First-principles data

Compound	Space group	System	Method	Remark	Surface energy γ [J/m^2]
Ga2GeS	I-42d, No. 122	(110) slab, 7.9 Å film	PBEsol+D3	doubtful: it includes the strain energy of another functional's geometry	0.82
Ca-Ru-Zn compound Ca2RuZn6	P-3m1, No. 164	(0001) slab, 11.6 Å film	r²SCAN	-	0.86
MgIrRhAl	F-43m	(110) surface, 6.4 Å film	PET-OMat-S (machine-learned potential)	-	1.83
molybdenum platinum germanide MoPt2Ge3	Pmc21, No. 26	(110) slab, 10.1 Å film	GGA-PBEsol	-	1.73